Calculated properties

Within the study of doping limits (r²SCAN, against HSE06's band edges), ZnWO4 (space group P2/c) is found to have a n-type doping limit below the conduction-band bottom of 0.01 eV, a p-type doping limit above the valence-band top of 1.57 eV and a lower doping limit of 0.01 eV.